With r²SCAN, we obtain for an interstitial N atom in diamond (carbon) (q = +1) a distance between N and its nearest C neighbour of 1.26 Å, a N–C stretching force constant for the nearest C atom of 67.1 eV/Å², a distance from N to each of its 2nd to 3rd closest C neighbors of 1.40 Å and a radial force constant kr between N and each of the 2nd to 3rd closest neighbouring C atoms of 26.6 eV/Å².